Relaxed structures from a DFT study of these cases:
- an O vacancy with 2 N in place of 2 O beside it near the interface of amorphous HfO2 on amorphous Al2O3
- an O vacancy near the interface of amorphous HfO2 on amorphous Al2O3

They can include metastable forms and reference structures, such as a clean host or a free molecule. Learned potentials proposed many of the starting structures, and made any amorphous part.

A periodic cell (Al52Hf40N2O155, charge +1, net moment 1 μB), relaxed in r2SCAN:
249
Lattice="11 0 0 0 11 0 0 0 23.3476" pbc="T T T"
Al 7.814 5.76 0.008
Al 3.328 7.164 0.032
O 0.767 4.523 0.139
Hf 0.076 6.567 0.207
Hf 1.192 9.502 0.36
O 2.432 0.173 0.539
Hf 4.705 2.322 0.453
O 9.685 3.115 0.531
O 3.778 5.45 0.534
O 7.134 7.259 0.679
Hf 8.188 1.865 0.827
Hf 4.545 9.999 0.952
O 10.093 8.244 1.127
Hf 8.111 8.95 1.089
O 1.726 7.594 1.23
O 4.443 7.816 1.332
O 8.594 10.987 1.463
O 7.547 4.971 1.602
O 0.985 1.932 1.666
Hf 5.427 5.816 1.812
O 6.33 9.811 1.802
O 4.451 1.141 2.004
O 5.113 3.757 1.967
O 10.295 5.72 2.05
Hf 0.109 3.773 2.115
O 0.911 9.813 2.379
O 3.478 9.921 2.646
Hf 2.363 0.693 2.715
O 7.117 1.769 2.664
O 1.731 4.363 2.975
Hf 2.995 7.977 3.081
Hf 10.8 8.124 3.089
O 8.471 9.001 3.153
O 4.023 6.271 3.35
Hf 8.478 5.249 3.359
Hf 7.377 10.854 3.354
O 9.582 3.469 3.498
O 6.652 6.452 3.493
Hf 5.305 2.598 3.669
O 1.34 7.018 3.756
O 3.48 1.787 4.088
O 9.494 6.933 4.184
O 7.111 3.947 4.331
O 8.985 0.469 4.434
O 1.275 0.784 4.401
Hf 2.61 5.141 4.523
O 4.514 4.209 4.569
Hf 7.555 7.937 4.729
O 6.433 9.719 4.78
O 10.875 9.006 4.927
Hf 8.437 2.43 4.971
O 3.291 8.45 4.979
O 6.482 1.524 5.16
Hf 10.78 10.976 5.386
O 1.931 3.477 5.498
Hf 5.805 5.547 5.459
O 7.859 5.991 5.658
O 5.848 7.539 5.875
O 4.209 0.175 6.024
Hf 2.627 1.513 5.998
O 10.313 1.946 6.064
O 10.191 5.061 6.117
O 1.461 6.013 6.142
Hf 10.589 7.119 6.101
Hf 4.69 9.216 6.075
O 8.66 8.551 6.247
O 3.973 5.685 6.617
O 4.285 2.673 6.726
O 8.251 3.113 6.841
O 1.424 10.882 6.768
Hf 0.836 4.119 7.026
Hf 5.647 1.212 7.207
O 6.355 4.859 7.299
Hf 8.463 5.039 7.383
O 0.966 8.093 7.389
O 9.907 10.583 7.35
O 7.732 0.811 7.564
Hf 7.923 9.816 7.557
O 5.901 10.096 7.688
O 1.625 2.322 7.754
Hf 2.623 6.895 7.753
O 9.615 6.84 7.872
O 3.781 8.607 7.913
Hf 9.509 1.718 7.971
Hf 4.622 4.153 8.059
O 10.245 3.768 8.334
Hf 0.631 9.873 8.298
O 2.06 5.015 8.415
O 3.885 0.742 8.535
O 5.892 2.625 8.832
O 0.048 0.744 9.316
O 8.389 9.222 9.347
Hf 2.189 1.5 9.54
O 8.358 5.351 9.49
O 4.476 5.699 9.467
Hf 4.32 10.008 9.478
O 3.453 3.18 9.556
O 2.102 10.277 9.655
O 9.008 2.188 9.87
Hf 9.344 7.317 9.85
O 0.012 8.551 9.906
O 2.434 7.04 9.954
O 5.794 8.518 10.03
Hf 9.751 4.092 10.26
O 5.883 0.075 10.359
Hf 2.728 4.888 10.461
O 0.954 3.926 10.599
Hf 5.299 2.151 10.738
Hf 4.535 7.232 10.815
O 10.328 6.007 11.027
O 3.601 1.13 11.124
Hf 7.231 9.706 11.054
O 3.56 8.99 11.215
Hf 10.241 0.881 11.259
Hf 1.464 8.87 11.308
O 8.246 7.836 11.463
O 1.232 1.562 11.567
O 8.385 0.211 11.712
O 4.524 3.892 11.656
N 9.938 2.89 12.025
O 0.09 10.143 12.081
O 3.315 6.035 12.208
O 5.916 6.501 12.18
O 6.58 2.051 12.295
Al 0.79 3.265 12.26
Al 2.77 1.299 12.711
Al 10.586 6.186 12.75
O 0.957 7.455 12.798
Al 5.074 5.058 12.879
Al 7.359 7.29 12.933
O 6.808 9.15 12.977
Al 8.166 1.466 13.09
O 0.618 4.84 13.176
O 2.19 10.619 13.302
O 2.181 2.972 13.368
O 8.813 6.022 13.358
O 9.938 0.851 13.582
O 4.322 0.957 13.641
Al 2.495 6.821 13.62
Al 0.4 10.756 13.893
Al 5.744 2.06 14.023
N 6.283 4.061 13.957
O 3.487 8.265 14.026
O 8.767 2.93 14.073
Al 8.04 4.534 14.2
Al 3.689 10.214 14.264
O 7.052 0.742 14.384
O 4.466 5.781 14.497
Al 6.817 9.989 14.55
Al 1.501 4.172 14.71
O 6.754 7.245 14.722
Al 10.258 2.173 14.905
O 0.876 1.249 15
Al 4.884 7.574 14.978
O 1.971 5.933 15.085
O 5.215 9.577 15.204
O 10.79 9.687 15.174
O 10.842 3.844 15.413
Al 5.28 4.463 15.428
O 8.13 9.319 15.569
O 5.055 2.674 15.719
O 3.206 10.956 15.807
O 8.368 5.135 15.875
Al 8.113 7.49 15.918
Al 2.283 1.466 16.033
O 2.412 3.324 16.014
O 9.889 7.136 16.099
O 9.539 1.297 16.26
Al 10.196 5.212 16.45
Al 9.265 10.494 16.35
Al 0.011 8.499 16.467
O 4.261 7.329 16.626
Al 2.278 6.333 16.831
O 5.821 4.977 17.044
O 1.584 7.989 17.144
Al 4.319 10.353 17.084
O 0.687 5.598 17.349
Al 5.485 2.311 17.389
Al 7.595 4.728 17.44
O 7.208 2.896 17.496
O 7.332 7.204 17.494
O 7.998 0.044 17.639
Al 8.51 1.719 17.604
O 10.297 9.734 17.602
O 5.372 0.639 17.755
O 2.568 1.624 17.755
Al 2.541 3.455 17.812
Al 5.562 7.584 17.791
O 3.174 5.234 17.947
O 9.575 4.451 17.994
O 5.475 9.287 17.959
O 2.91 10.122 18.21
O 4.382 3.209 18.543
Al 4.869 5.014 18.581
Al 6.712 10.387 18.646
Al 2.077 8.706 18.694
O 1.154 3.584 18.943
Al 0.152 5.085 19.026
O 9.164 2.101 19.17
O 7.617 5.209 19.164
O 5.293 6.637 19.223
Al 10.657 10.426 19.208
Al 2.67 0.561 19.263
Al 7.964 7.083 19.306
O 0.828 0.692 19.487
O 9.682 7.011 19.516
O 7.532 8.958 19.485
Al 8.816 3.898 19.637
O 0.651 9.054 19.67
O 1.083 6.307 19.975
O 3.028 7.965 19.955
O 6.708 0.467 20.168
Al 0.956 2.342 20.192
O 2.706 2.016 20.338
Al 3.943 3.234 20.445
O 5.34 4.496 20.356
O 9.45 10.811 20.404
Al 10.982 7.627 20.456
O 3.777 10.68 20.546
Al 8.274 1.312 20.556
O 10.282 4.274 20.566
Al 2.665 6.352 20.786
O 7.831 3.082 20.886
Al 5.736 6.159 21.035
O 7.252 7.08 21.046
O 2.945 4.57 21.124
Al 7.22 8.831 21.206
Al 3.958 8.926 21.16
Al 5.274 0.355 21.284
O 5.056 2.291 21.461
O 5.625 9.417 21.622
Al 6.383 3.541 21.678
O 4.307 7.004 21.733
O 0.458 2.424 21.912
Al 9.56 10.663 22.148
O 0.1 8.133 22.168
O 8.524 1.066 22.33
Al 10.383 3.884 22.357
O 8.392 9.352 22.438
O 6.406 5.153 22.467
O 1.947 6.379 22.45
O 9.462 5.565 22.732
O 3.101 8.973 22.809
Al 2.517 4.579 22.908
O 0.103 10.976 22.9
O 5.192 0.44 23.056
O 2.829 2.815 23.236
Al 1.348 1.554 23.268
O 6.642 2.754 23.321

A periodic cell (Al52Hf40N2O155, charge -1, net moment 1 μB), relaxed in r2SCAN:
249
Lattice="11 0 0 0 11 0 0 0 23.3476" pbc="T T T"
Al 3.296 7.165 0.006
O 0.762 4.528 0.145
Hf 0.051 6.565 0.216
Hf 1.179 9.489 0.378
Hf 4.707 2.334 0.452
O 9.679 3.087 0.517
O 3.748 5.46 0.52
O 2.409 0.159 0.576
O 7.152 7.309 0.599
Hf 8.18 1.844 0.817
Hf 4.524 10.004 0.963
O 1.759 7.57 1.139
Hf 8.104 8.973 1.129
O 10.109 8.266 1.164
O 4.424 7.844 1.309
O 8.623 10.996 1.497
O 7.479 5.012 1.567
O 0.989 1.94 1.699
O 6.329 9.86 1.787
Hf 5.322 5.839 1.872
O 4.398 1.209 2.024
O 5.073 3.788 1.959
O 10.211 5.7 2.03
Hf 0.08 3.787 2.148
O 0.963 9.736 2.422
O 7.047 1.771 2.6
O 3.499 9.969 2.665
Hf 2.355 0.731 2.796
O 1.655 4.383 3.038
Hf 2.878 8.039 3.048
Hf 10.672 8.195 3.196
O 8.423 9.005 3.198
Hf 8.402 5.251 3.314
O 3.885 6.314 3.311
Hf 7.359 10.907 3.402
O 9.548 3.494 3.531
O 6.595 6.461 3.515
Hf 5.256 2.652 3.671
O 1.229 7.078 3.689
O 3.44 1.863 4.152
O 7.089 3.972 4.34
O 9.377 6.909 4.252
O 8.957 0.552 4.484
O 1.23 0.823 4.465
O 4.478 4.264 4.588
Hf 2.525 5.224 4.615
O 6.34 9.738 4.737
Hf 7.417 7.926 4.769
O 3.131 8.57 4.933
O 10.734 9.087 4.992
O 6.446 1.533 5.099
Hf 8.384 2.508 5.062
Hf 10.741 0.047 5.503
O 1.858 3.544 5.589
Hf 5.64 5.564 5.678
O 7.666 6.06 5.878
O 5.686 7.594 5.85
O 4.131 0.253 6.014
Hf 4.549 9.275 6.041
Hf 2.595 1.637 6.149
O 1.19 6.055 6.072
O 10.227 2.058 6.202
O 9.926 5.073 6.225
Hf 10.352 7.149 6.235
O 8.529 8.55 6.315
O 3.708 5.936 6.38
O 4.313 2.811 6.933
O 7.998 3.141 6.917
O 1.349 10.997 6.858
Hf 0.559 4.12 7.029
Hf 5.627 1.218 7.138
O 0.76 8.173 7.402
O 9.835 10.573 7.433
O 7.693 0.757 7.488
O 6.168 5.009 7.57
Hf 8.284 5.057 7.587
O 5.814 10.132 7.65
Hf 2.455 6.932 7.684
Hf 7.853 9.775 7.683
O 1.527 2.437 7.837
O 3.6 8.71 7.845
Hf 9.366 1.738 8.105
O 9.441 6.815 8.058
O 9.96 3.774 8.439
O 1.396 5.31 8.433
Hf 0.581 9.943 8.419
O 3.731 0.821 8.53
Hf 4.806 3.937 8.629
O 5.929 2.247 8.885
O 3.964 5.866 9.117
O 10.906 0.815 9.389
Hf 4.233 10.043 9.398
O 8.363 9.169 9.473
Hf 2.131 1.698 9.642
O 3.156 3.521 9.733
O 2.065 10.382 9.747
O 8.127 5.393 9.816
O 5.725 8.553 9.839
O 2.179 7.324 9.905
O 8.742 2.113 9.999
Hf 9.429 7.327 10.038
O 10.937 8.68 10.005
Hf 2.089 5.208 10.344
O 5.87 10.966 10.39
O 0.834 3.589 10.486
Hf 9.654 3.886 10.541
O 5.711 3.966 10.614
Hf 4.397 7.202 10.586
Hf 5.694 1.907 10.951
O 10.644 5.927 10.953
Hf 7.136 9.538 11.113
O 3.777 1.448 11.191
O 3.614 9.027 11.176
Al 6.957 5.006 11.294
Hf 10.096 0.844 11.373
Hf 1.52 8.959 11.395
O 6.031 6.568 11.526
O 1.31 1.352 11.59
O 8.337 7.709 11.692
O 8.178 0.169 11.815
O 3.305 5.992 11.883
N 10.093 2.727 12.197
Al 0.915 3.049 12.224
O 10.952 10.102 12.159
Al 2.817 1.136 12.69
Al 0.035 6.125 12.711
O 6.448 2.023 12.794
O 1.244 7.431 12.769
O 1.125 4.752 12.886
Al 7.075 7.093 12.93
O 6.554 8.965 12.96
N 7.114 5.121 13.207
O 2.135 10.399 13.168
Al 8.075 1.333 13.375
O 2.319 2.759 13.375
Al 2.848 6.588 13.525
O 4.267 0.579 13.67
O 9.761 0.67 13.746
O 9.695 5.903 13.722
Al 0.331 10.662 13.882
O 3.53 8.185 14.034
Al 8.623 4.56 14.08
Al 5.688 4.675 14.224
Al 3.554 9.978 14.24
O 4.549 5.952 14.254
O 8.581 2.81 14.403
O 7.061 0.359 14.529
Al 5.596 1.417 14.479
Al 1.678 4.045 14.618
Al 6.834 9.601 14.625
O 6.755 7.375 14.796
O 0.86 1.182 14.866
Al 10.237 2.117 14.859
O 5.452 3.14 15.027
O 2.14 5.796 15.031
Al 4.888 7.556 15.056
O 10.916 3.829 15.232
O 10.849 9.624 15.225
O 5.167 9.498 15.322
O 8.253 9.173 15.613
O 2.962 10.724 15.743
O 8.412 5.254 15.848
Al 2.2 1.317 16.008
O 2.494 3.16 15.974
Al 8.215 7.341 15.958
O 9.711 1.226 16.331
O 9.978 7.106 16.285
Al 9.355 10.434 16.293
O 5.164 1.112 16.436
Al 10.297 5.221 16.364
Al 0.078 8.463 16.526
O 4.338 7.317 16.718
Al 2.362 6.267 16.78
Al 4.397 10.479 16.841
Al 5.542 2.846 16.872
O 5.863 4.761 17.028
O 1.668 7.935 17.134
O 7.318 2.857 17.304
O 0.798 5.501 17.267
Al 7.632 4.666 17.352
Al 8.553 1.668 17.54
O 7.336 7.25 17.527
O 8.018 0.003 17.599
O 10.345 9.719 17.631
O 2.49 1.515 17.73
Al 2.602 3.361 17.765
Al 5.615 7.766 17.85
O 9.692 4.406 17.932
O 5.592 9.557 17.948
O 3.204 5.202 17.954
O 3.084 10.116 18.181
O 4.401 3.142 18.401
Al 4.914 5.045 18.483
Al 2.198 8.707 18.636
Al 6.999 10.244 18.76
O 1.226 3.528 18.921
Al 0.239 5.022 18.944
O 9.152 2.072 19.129
O 7.71 5.159 19.085
O 5.367 6.674 19.204
Al 10.718 10.392 19.222
Al 2.691 0.519 19.251
Al 8.007 6.985 19.303
O 9.716 7.005 19.537
O 0.867 0.654 19.567
Al 8.894 3.866 19.577
O 7.613 8.845 19.584
O 0.753 9.026 19.641
O 1.129 6.271 19.903
O 3.093 7.94 19.923
O 6.723 0.461 20.086
Al 1.022 2.332 20.21
O 5.384 4.478 20.243
O 2.773 1.997 20.296
Al 4.012 3.218 20.33
Al 0.051 7.597 20.425
O 9.46 10.785 20.379
Al 8.291 1.319 20.533
O 10.347 4.225 20.538
O 3.798 10.659 20.55
Al 2.697 6.315 20.736
O 7.893 3.091 20.876
Al 5.723 6.118 21.002
O 3.014 4.539 21.097
O 7.289 6.966 21.072
Al 3.982 8.908 21.157
Al 5.295 0.344 21.262
Al 7.247 8.701 21.304
O 5.107 2.27 21.382
Al 6.413 3.511 21.637
O 5.668 9.397 21.593
O 4.324 6.994 21.723
O 0.498 2.412 21.927
Al 9.561 10.641 22.13
O 0.088 8.111 22.151
O 8.495 1.027 22.306
Al 10.388 3.875 22.351
O 6.359 5.106 22.429
O 1.939 6.35 22.381
O 8.416 9.331 22.465
O 9.441 5.541 22.718
O 3.097 8.983 22.778
Al 2.513 4.573 22.872
O 0.082 10.959 22.916
O 5.152 0.441 23.038
O 2.834 2.812 23.232
Al 1.358 1.553 23.307
O 6.641 2.736 23.291
Al 7.763 5.772 23.301

A periodic cell (Al52Hf40N2O155, charge -2), relaxed in r2SCAN:
249
Lattice="11 0 0 0 11 0 0 0 23.3476" pbc="T T T"
Al 3.317 7.175 0
O 0.766 4.538 0.144
Hf 0.058 6.575 0.214
Hf 4.696 2.335 0.445
Hf 1.174 9.5 0.367
O 9.683 3.098 0.513
O 3.761 5.46 0.504
O 2.403 0.172 0.557
O 7.168 7.296 0.628
Hf 8.173 1.865 0.828
Hf 4.514 10.014 0.948
O 1.761 7.587 1.142
O 10.101 8.274 1.136
Hf 8.098 8.983 1.092
O 4.431 7.836 1.311
O 8.612 0.009 1.488
O 7.488 4.972 1.577
O 0.988 1.955 1.686
O 6.323 9.864 1.75
Hf 5.323 5.833 1.876
O 4.398 1.185 2.007
O 5.055 3.781 1.969
O 10.223 5.715 2.027
Hf 0.077 3.8 2.15
O 0.921 9.765 2.397
O 7.044 1.767 2.612
O 3.467 9.951 2.639
Hf 2.337 0.719 2.771
O 1.648 4.394 3.05
Hf 2.875 8.015 3.044
Hf 10.651 8.193 3.164
O 8.406 8.997 3.167
Hf 8.385 5.241 3.34
O 3.876 6.288 3.309
Hf 7.336 10.881 3.388
O 9.533 3.479 3.511
O 6.588 6.448 3.478
Hf 5.254 2.635 3.673
O 1.207 7.089 3.69
O 3.435 1.84 4.132
O 9.364 6.909 4.225
O 7.067 3.946 4.33
O 1.215 0.814 4.433
O 8.935 0.514 4.47
O 4.471 4.235 4.619
Hf 2.539 5.197 4.637
Hf 7.394 7.907 4.748
O 6.283 9.7 4.682
O 3.132 8.546 4.921
Hf 8.361 2.471 5.028
O 10.732 9.071 4.968
O 6.419 1.503 5.098
Hf 10.735 0.028 5.483
O 1.846 3.518 5.566
Hf 5.639 5.515 5.732
O 7.657 6.03 5.827
O 5.67 7.548 5.837
O 4.119 0.222 6.024
Hf 4.55 9.24 6.035
Hf 2.583 1.615 6.107
O 1.229 6.029 6.089
O 10.227 2.025 6.151
O 9.965 5.058 6.173
Hf 10.412 7.148 6.178
O 8.5 8.57 6.254
O 3.721 5.87 6.461
O 1.358 10.974 6.819
O 8.017 3.118 6.875
O 4.276 2.76 6.992
Hf 0.565 4.085 7.034
Hf 5.59 1.171 7.176
O 0.826 8.163 7.362
O 9.842 10.548 7.407
O 7.667 0.734 7.481
Hf 8.348 5.048 7.545
O 6.179 4.946 7.596
O 5.825 10.042 7.644
Hf 2.456 6.891 7.745
Hf 7.866 9.747 7.681
O 1.561 2.396 7.802
O 3.62 8.643 7.843
O 9.503 6.897 7.943
Hf 9.356 1.726 8.039
O 9.958 3.717 8.41
O 1.407 5.243 8.443
Hf 0.599 9.897 8.39
O 3.815 0.7 8.585
Hf 4.765 3.954 8.71
O 5.944 2.269 8.885
O 10.97 0.82 9.278
O 3.994 5.867 9.251
Hf 4.275 9.855 9.435
O 8.336 9.119 9.456
Hf 2.2 1.609 9.583
O 8.346 5.429 9.582
O 3.021 3.506 9.739
O 2.084 10.292 9.746
O 8.719 2.035 9.946
O 2.012 7.255 9.907
Hf 9.341 7.271 9.986
O 5.752 8.391 9.968
O 10.881 8.743 9.993
O 5.919 10.866 10.333
Hf 1.945 5.21 10.404
O 0.582 3.692 10.604
Hf 9.427 3.844 10.568
O 5.532 3.88 10.714
Hf 4.57 6.995 10.822
Hf 5.706 1.794 10.852
O 10.589 6.022 10.999
O 3.789 1.406 11.149
Hf 10.149 0.71 11.186
O 3.592 8.839 11.17
Hf 7.159 9.469 11.238
Hf 1.499 8.86 11.352
O 1.315 1.386 11.49
O 8.299 7.732 11.723
O 6.154 6.314 11.782
O 8.306 0.086 11.884
Al 6.795 4.484 11.857
O 3.176 5.949 11.986
O 10.983 10.153 12.21
N 9.956 2.399 12.291
Al 0.737 3.003 12.25
Al 2.8 1.203 12.643
O 6.6 2.135 12.642
Al 10.847 6.188 12.756
O 1.147 7.433 12.831
O 0.77 4.711 13.011
O 6.37 9.289 12.989
Al 7.444 6.668 13.062
O 2.2 10.489 13.179
Al 8.318 1.354 13.347
O 2.233 2.828 13.306
O 4.321 0.713 13.6
O 9.27 6.028 13.559
Al 2.821 6.654 13.611
N 6.875 4.849 13.697
Al 0.404 10.666 13.911
O 3.567 8.26 14.005
Al 5.717 1.617 14.124
Al 3.655 10.079 14.22
O 9.66 0.437 14.288
Al 8.539 4.47 14.256
O 4.468 5.966 14.434
O 7.038 0.537 14.517
O 8.651 2.744 14.538
Al 1.577 4.098 14.597
Al 6.843 9.779 14.611
O 6.85 7.41 14.71
O 0.894 1.229 14.847
Al 10.278 2.121 15.049
Al 5.58 4.717 14.966
O 2.023 5.848 15.031
Al 4.946 7.628 15.001
O 0.061 9.549 15.195
O 5.345 2.906 15.307
O 10.862 3.893 15.309
O 5.213 9.542 15.37
O 8.293 9.287 15.551
O 3.123 10.88 15.732
O 2.439 3.229 15.939
O 8.508 5.214 15.93
Al 8.236 7.505 15.938
Al 2.232 1.388 15.992
Al 9.482 10.591 16.077
O 9.98 7.136 16.254
Al 10.297 5.243 16.477
Al 0.091 8.484 16.544
O 9.943 1.367 16.606
O 4.326 7.378 16.668
O 5.896 4.94 16.845
Al 2.353 6.309 16.763
Al 4.389 10.381 16.961
Al 5.575 2.484 17.087
O 1.665 7.942 17.166
O 5.316 0.819 17.309
O 0.806 5.544 17.329
O 7.307 2.909 17.412
Al 7.633 4.704 17.366
O 8.031 0.083 17.535
O 7.352 7.294 17.491
O 10.349 9.795 17.545
Al 8.597 1.718 17.615
O 2.509 1.598 17.71
Al 2.584 3.43 17.732
Al 5.604 7.713 17.815
O 3.228 5.219 17.875
O 9.72 4.444 18.029
O 5.531 9.426 18.053
O 2.989 10.126 18.163
O 4.449 3.218 18.374
Al 4.932 5.038 18.4
Al 6.911 10.36 18.642
Al 2.148 8.72 18.667
O 1.254 3.578 18.951
Al 0.246 5.054 19.006
O 7.677 5.215 19.073
Al 2.711 0.558 19.208
O 9.164 2.138 19.204
O 5.327 6.636 19.156
Al 10.69 10.454 19.154
Al 8.017 7.084 19.261
O 0.884 0.682 19.529
O 9.717 7.027 19.533
O 7.658 8.971 19.504
Al 8.885 3.931 19.624
O 0.69 9.064 19.623
O 1.136 6.32 19.932
O 3.072 7.98 19.942
O 6.729 0.506 20.091
Al 1.042 2.338 20.195
O 5.4 4.488 20.242
O 2.799 2.026 20.27
Al 4.022 3.258 20.336
Al 0.036 7.638 20.431
O 9.485 10.848 20.377
O 3.799 10.688 20.52
Al 8.285 1.355 20.556
O 10.349 4.294 20.577
Al 2.71 6.353 20.752
O 7.902 3.145 20.925
Al 5.741 6.145 20.961
O 7.256 7.066 20.98
O 3.016 4.569 21.093
Al 3.991 8.947 21.141
Al 5.294 0.374 21.239
Al 7.259 8.803 21.204
O 5.101 2.304 21.399
O 5.67 9.438 21.569
Al 6.406 3.55 21.652
O 4.335 7.007 21.703
O 0.502 2.427 21.908
Al 9.566 10.671 22.117
O 0.109 8.137 22.155
O 8.485 1.046 22.322
Al 10.392 3.888 22.356
O 6.401 5.162 22.406
O 1.948 6.365 22.395
O 8.418 9.353 22.429
O 9.444 5.566 22.731
O 3.116 8.995 22.776
Al 2.515 4.585 22.867
O 0.081 10.984 22.916
O 5.136 0.454 23.02
O 2.827 2.822 23.22
Al 1.346 1.563 23.295
O 6.628 2.765 23.307
Al 7.782 5.763 23.345
